DFT results

formula, space group, case, functional, remark, result, lab value
tetragonal Fe2Mn3Ni3, No. 115, at the lattice parameters of Fe2Pt3Ni3, GGA-PBE, doubtful, DOS near E_F (about ±0.2 eV) 0.905 states/eV per atom; spin polarization around the Fermi energy -52.93 %, -
orthorhombic WSiC2, No. 31, "+2.25% biaxial strain in (010), no Poisson relaxation", LDA, -, DOS near E_F (about ±0.2 eV) 0.454 states/eV per atom, -
monoclinic TiGeSi, No. 15, "(001) biaxial strain, ε = +1.6%", GGA-PBE, -, DOS near E_F (about ±0.2 eV) 0.356 states/eV per atom, -
Ga2Al2N3As, P3m1, +2% uniaxial strain along [11-20], PBE+D4, -, DOS near E_F (about ±0.2 eV) 0.150 states/eV per atom; strain-induced change in total energy 2.359 meV/atom; longitudinal stress in uniaxial tension (+) or compression (−) 3.341 GPa, -
MoAl2, I4/mmm, -, LDA, -, DOS near E_F (about ±0.2 eV) 0.902 states/eV per atom; mean carrier speed at the Fermi energy 3.084 10⁵ m/s, -
tetragonal Sb2S2Te, No. 139, under 3 GPa, TPSS, doubtful, DOS near E_F (about ±0.2 eV) 0.116 states/eV per atom, -
cubic LiPtGa2, No. 225, -, r²SCAN, -, DOS near E_F (about ±0.2 eV) 0.224 states/eV per atom; mean carrier speed at the Fermi energy 10.93 10⁵ m/s, -
alpha-SnO, -, "(001) biaxial strain, ε = -2%", PBE+D3(BJ), -, DOS near E_F (about ±0.2 eV) 0.065 states/eV per atom; strain-induced change in total energy 8.006 meV/atom; mean in-plane stress σ_∥ (positive = tensile) -3.463 GPa, -
hexagonal ordered Hf0.5Zr0.5N, No. 187, -, TPSS, -, DOS near E_F (about ±0.2 eV) 0.253 states/eV per atom, -
La2MgGe3Si3, Amm2, -, revPBE, -, DOS near E_F (about ±0.2 eV) 0.345 states/eV per atom, -
cubic Mg3Sb2P4, No. 215, "(001) biaxial strain, ε = +1.2%", GGA-PBE, -, DOS near E_F (about ±0.2 eV) 0.217 states/eV per atom, -
SnSi3C2Ge2, Cmm2, -, r²SCAN, -, DOS near E_F (about ±0.2 eV) 0.196 states/eV per atom, -
tetragonal YAu2Si2, No. 139, -, GGA-PBEsol, -, DOS near E_F (about ±0.2 eV) 0.241 states/eV per atom, -
rocksalt SnSb, -, -, optB86b-vdW, -, DOS near E_F (about ±0.2 eV) 0.480 states/eV per atom; mean carrier speed at the Fermi energy 12.87 10⁵ m/s; G_VRH 26.36 GPa; VRH Young's modulus 68.14 GPa; elastic stiffness constant C11 127.9 GPa; elastic stiffness constant C12 18.14 GPa, -
β-Mo2N, -, "(001) biaxial strain, ε = +1%", GGA-PBEsol, -, DOS near E_F (about ±0.2 eV) 0.697 states/eV per atom; strain-induced change in total energy 3.680 meV/atom; mean in-plane stress σ_∥ (positive = tensile) 4.957 GPa, -
PtNi3Ge2Si2, Pm, +3.6% biaxial strain in the (100) plane, GGA-PBE, -, DOS near E_F (about ±0.2 eV) 0.377 states/eV per atom, -
cubic Mn4N, No. 221, -, WC, doubtful, DOS near E_F (about ±0.2 eV) 0.949 states/eV per atom; spin polarization around the Fermi energy 59.86 %; maximum atom-resolved spin moment 3.002 μB, "ordered moment 3.85 μB (ε, for Mn, 77 K, corner site Mn I (0,0,0), neutron diffraction)"
PrN, Fm-3m, +0.5% biaxial strain in the (001) plane, r²SCAN, -, DOS near E_F (about ±0.2 eV) 3.314 states/eV per atom; mean carrier speed at the Fermi energy 0.485 10⁵ m/s; spin polarization around the Fermi energy 96.88 %; maximum atom-resolved spin moment 1.776 μB; strain-induced change in total energy 4.802 meV/atom; mean in-plane stress σ_∥ (positive = tensile) 3.504 GPa, -
hexagonal HfW2MoN4, No. 187, uniaxial [0001] strain of +1.5%, GGA-PBE, -, DOS near E_F (about ±0.2 eV) 0.373 states/eV per atom, -
trigonal MoSn2S2Se4, No. 164, under 4.5 GPa, LDA, doubtful, DOS near E_F (about ±0.2 eV) 0.209 states/eV per atom, -
monoclinic ZrSnS2Se2, No. 10, -, PBE+D3(BJ), -, DOS near E_F (about ±0.2 eV) 0.195 states/eV per atom, -
WMoN2, P3m1, +2% biaxial strain in the (10-10) plane, GGA-PBE, -, DOS near E_F (about ±0.2 eV) 0.703 states/eV per atom; strain-induced change in total energy 13.56 meV/atom; mean in-plane stress σ_∥ (positive = tensile) 8.918 GPa, -
NbMn, Cmmm, -, r²SCAN, -, DOS near E_F (about ±0.2 eV) 1.060 states/eV per atom; mean carrier speed at the Fermi energy 4.552 10⁵ m/s; spin polarization around the Fermi energy -11.68 %; maximum atom-resolved spin moment 2.610 μB, -
hexagonal ScTi6Ta, No. 187, -, GGA-PBEsol, -, DOS near E_F (about ±0.2 eV) 1.093 states/eV per atom, -
trigonal AlNiCu, No. 156, -, GGA-PBE, -, DOS near E_F (about ±0.2 eV) 0.534 states/eV per atom, -
tetragonal PbTi2ZrO6, No. 123, -, PBE+rVV10L, -, DOS near E_F (about ±0.2 eV) 0.494 states/eV per atom; spin polarization around the Fermi energy 37.48 %; maximum atom-resolved spin moment 0.678 μB, -
CrMoN2, P3m1, -, GGA-PBE, doubtful, DOS near E_F (about ±0.2 eV) 0.577 states/eV per atom, -
orthorhombic Ti2VC3, No. 71, "(100) biaxial strain, ε = -1%", GGA-PBEsol, -, DOS near E_F (about ±0.2 eV) 0.329 states/eV per atom; strain-induced change in total energy 3.902 meV/atom; mean in-plane stress σ_∥ (positive = tensile) -6.452 GPa, -
TiMoN2, P4/mmm, -, GGA-PBE, -, DOS near E_F (about ±0.2 eV) 0.602 states/eV per atom; mean carrier speed at the Fermi energy 5.201 10⁵ m/s, -
tetragonal NbZr2O6, No. 139, "(110) biaxial strain, ε = +2.4%", LAK, -, DOS near E_F (about ±0.2 eV) 0.555 states/eV per atom, -
monoclinic Lu3In2As5, No. 12, -, LDA, -, DOS near E_F (about ±0.2 eV) 0.220 states/eV per atom, -
orthorhombic CuAlSe2, No. 38, "+2% biaxial strain in (001), no Poisson relaxation", rev-vdW-DF2, -, DOS near E_F (about ±0.2 eV) 0.222 states/eV per atom; mean carrier speed at the Fermi energy 7.992 10⁵ m/s; strain-induced change in total energy 9.279 meV/atom; mean in-plane stress σ_∥ (positive = tensile) 3.476 GPa, -